HSE06 on r2SCAN+rVV10 geometries gives a (001) superlattice of anatase TiO2 and SnO2 (1 and 1 cation planes in turn, stress-free) (remark: not checked against measurements) an energy relative to 0.5 anatase TiO2 + 0.5 rutile SnO2 of 224.4 meV per formula unit.